1. Ti$_2$Al (space group P$\bar{6}$2m), neutral V$_{Ti}$ defect (next to 6 Al and 6 Ti), periodic cell with 36 atoms: DFT-PBEsol electronic density of states near the Fermi level (within about 0.4 eV) 0.982 states/eV per atom
2. MnCoPdNi (space group P4$_2$/mmc), Al$_{Co}$ defect, on 1 of 8 sublattice sites: DFT-PBEsol electronic density of states near the Fermi level (within about 0.4 eV) 1.176 states/eV per atom, spin polarization near the Fermi level -1.56 %, total magnetic moment per cell 41.97 μB, largest single-site spin moment (m$_{max}$) 3.185 μB